DFT results

r2SCAN meta-GGA predicts that La12Ni6Sb (space group Im-3) has a DOS at EF with SOC of 1.16 per eV per atom.
r2SCAN meta-GGA predicts that ordered ScTe0.5Se0.5 (space group No. 194) has a DOS at EF with SOC of 0.37 per eV per atom.